First-principles data

Formula, Space group, Method, Remark, Maximum zone-center phonon frequency (no LO-TO splitting) [cm⁻¹]
tetragonal MgNbCo2, "P4/mmm, #123", PBEsol, without LO-TO splitting, 315
CaAuAs, P63mc, r2SCAN, doubtful; without LO-TO splitting, 208
monoclinic VSi2O6, "C2/c, #15", CHGNet 0.3.0 (machine-learned potential), without LO-TO splitting, 969
monoclinic Y2ScIn3Se6, "C2/m, #12", PET-OMat-S (machine-learned potential), without LO-TO splitting, 214